Computed values

Q: What does LDA give for In2Al2AsBi3 (P3m1)?
A: The volume per atom is 31 Å³/atom.

Q: What does GGA-PBEsol give for PbGe₃Se₂Te₂ (Cm, no. 8)?
A: The volume per atom is 26 Å³/atom.